DFT results

With rigid-ion Morse (force field), we obtain for Al2O6Zn3 (R3m) a C44 of 45.67 GPa, a ν (Hill average) of 0.405, a polycrystalline P-wave velocity of 7.028 km s⁻¹, a polycrystalline transverse sound velocity of 2.808 km s⁻¹ and a Debye temperature from elastic wave velocities of 435.0 K.
Calculations on Ag3NiPt2 (C2/m) with LDA yield an average DOS within approximately ±0.2 eV of the Fermi level of 0.643 states/eV per atom.